First-principles data

Calculations on CuHfB [Cmcm, No. 63] with r2SCAN yield a 44 component of the elastic stiffness tensor in Voigt notation of 78.8 GPa, a 55 component of the elastic stiffness tensor in Voigt notation of 197 GPa and a 66 component of the elastic stiffness tensor in Voigt notation of 117 GPa.
Calculations on GaLaSe₂ [Pmc2₁, No. 26] with r2SCAN+rVV10 yield a 11 component of the elastic stiffness tensor in Voigt notation of 99.3 GPa, a 12 component of the elastic stiffness tensor in Voigt notation of 41.4 GPa, a 13 component of the elastic stiffness tensor in Voigt notation of 46.2 GPa, a 22 component of the elastic stiffness tensor in Voigt notation of 142 GPa, a 23 component of the elastic stiffness tensor in Voigt notation of 39.6 GPa and a 33 component of the elastic stiffness tensor in Voigt notation of 96.5 GPa.
With r2SCAN+U, we obtain for Mg2MnVO6 [P1] a 45 component of the elastic stiffness tensor in Voigt notation of 2.9 GPa, a 46 component of the elastic stiffness tensor in Voigt notation of 4.0 GPa and a 56 component of the elastic stiffness tensor in Voigt notation of -10.0 GPa.
Calculations on BiMg2AlO6 [R3] with r2SCAN yield a 15 component of the elastic stiffness tensor in Voigt notation of -16.0 GPa.
Calculations on sodium manganese silicate (Na₂MnSiO₄) [Pc, No. 7] with r2SCAN+U yield a 46 component of the elastic stiffness tensor in Voigt notation of 0.3 GPa.
Calculations on LaYInAl [P4mm] with r2SCAN yield a 11 component of the elastic stiffness tensor in Voigt notation of 70.1 GPa, a 12 component of the elastic stiffness tensor in Voigt notation of 49.4 GPa, a 13 component of the elastic stiffness tensor in Voigt notation of 49.5 GPa, a 33 component of the elastic stiffness tensor in Voigt notation of 75.7 GPa, a 44 component of the elastic stiffness tensor in Voigt notation of 49.7 GPa and a 66 component of the elastic stiffness tensor in Voigt notation of 52.6 GPa.
Calculations on Mn3SiO4F2 [Pnma] with r2SCAN+U yield a 44 component of the elastic stiffness tensor in Voigt notation of 50.9 GPa, a 55 component of the elastic stiffness tensor in Voigt notation of 36.9 GPa and a 66 component of the elastic stiffness tensor in Voigt notation of 32.7 GPa.
Calculations on CaCu2Si [P63/mmc] with r2SCAN yield a 11 component of the elastic stiffness tensor in Voigt notation of 205 GPa, a 12 component of the elastic stiffness tensor in Voigt notation of 60.0 GPa, a 13 component of the elastic stiffness tensor in Voigt notation of 18.5 GPa, a 33 component of the elastic stiffness tensor in Voigt notation of 112 GPa and a 44 component of the elastic stiffness tensor in Voigt notation of 21.4 GPa.
With r2SCAN, we obtain for GaAg₂Mg₃ [P4/mmm, No. 123] a 11 component of the elastic stiffness tensor in Voigt notation of 74.5 GPa, a 12 component of the elastic stiffness tensor in Voigt notation of 62.5 GPa, a 13 component of the elastic stiffness tensor in Voigt notation of 57.1 GPa, a 33 component of the elastic stiffness tensor in Voigt notation of 80.3 GPa, a 44 component of the elastic stiffness tensor in Voigt notation of 52.5 GPa and a 66 component of the elastic stiffness tensor in Voigt notation of 44.7 GPa.
With r2SCAN, we obtain for CuCa₂BaF₈ [P-1, No. 2] a 45 component of the elastic stiffness tensor in Voigt notation of 6.7 GPa, a 46 component of the elastic stiffness tensor in Voigt notation of -5.8 GPa and a 56 component of the elastic stiffness tensor in Voigt notation of -1.7 GPa.
Calculations on Cu2V2O7 [C2/c] with r2SCAN yield a 44 component of the elastic stiffness tensor in Voigt notation of 51.4 GPa, a 55 component of the elastic stiffness tensor in Voigt notation of 32.4 GPa, a 66 component of the elastic stiffness tensor in Voigt notation of 13.7 GPa, a 15 component of the elastic stiffness tensor in Voigt notation of -29.9 GPa, a 25 component of the elastic stiffness tensor in Voigt notation of -31.8 GPa and a 35 component of the elastic stiffness tensor in Voigt notation of -68.4 GPa.
Calculations on GaNi₄La [P-6m2, No. 187] with r2SCAN yield a 11 component of the elastic stiffness tensor in Voigt notation of 200 GPa, a 12 component of the elastic stiffness tensor in Voigt notation of 105 GPa, a 13 component of the elastic stiffness tensor in Voigt notation of 93.6 GPa, a 33 component of the elastic stiffness tensor in Voigt notation of 266 GPa and a 44 component of the elastic stiffness tensor in Voigt notation of 59.1 GPa.
With r2SCAN, we obtain for PdNi₃Ti₂ZrAs₄ [Pm, No. 6] a 46 component of the elastic stiffness tensor in Voigt notation of 1.3 GPa.
Calculations on beta-rubidium carbonate [Pnma, No. 62] with r2SCAN (remark: elastically unstable) yield a 11 component of the elastic stiffness tensor in Voigt notation of 18.0 GPa, a 12 component of the elastic stiffness tensor in Voigt notation of 18.6 GPa, a 13 component of the elastic stiffness tensor in Voigt notation of 15.2 GPa, a 22 component of the elastic stiffness tensor in Voigt notation of 64.9 GPa, a 23 component of the elastic stiffness tensor in Voigt notation of 17.7 GPa and a 33 component of the elastic stiffness tensor in Voigt notation of 42.3 GPa.
Calculations on ZnPd₂Y₃ [P4/mmm, No. 123] with r2SCAN yield a 11 component of the elastic stiffness tensor in Voigt notation of 127 GPa, a 12 component of the elastic stiffness tensor in Voigt notation of 74.5 GPa, a 13 component of the elastic stiffness tensor in Voigt notation of 57.8 GPa, a 33 component of the elastic stiffness tensor in Voigt notation of 126 GPa, a 44 component of the elastic stiffness tensor in Voigt notation of 32.0 GPa and a 66 component of the elastic stiffness tensor in Voigt notation of 40.7 GPa.
Calculations on IrPt2Sn4 [R-3m] with r2SCAN yield a 11 component of the elastic stiffness tensor in Voigt notation of 183 GPa, a 12 component of the elastic stiffness tensor in Voigt notation of 117 GPa, a 13 component of the elastic stiffness tensor in Voigt notation of 88.8 GPa, a 33 component of the elastic stiffness tensor in Voigt notation of 218 GPa, a 44 component of the elastic stiffness tensor in Voigt notation of 50.5 GPa and a 14 component of the elastic stiffness tensor in Voigt notation of 1.4 GPa.